According to LDA, neutral antisite Sb on the In sublattice (site 4 of 4) in In₄Ga₃As₆Sb (R3m) (42-atom supercell, referenced to the pure elements) (remark: doubtful: it includes the strain energy of another functional's geometry) has a formation energy of 1.66 eV.
According to PBEsol, K₂SrCd₂O₄ (C2/m) has a formation energy of -1.54 eV per atom.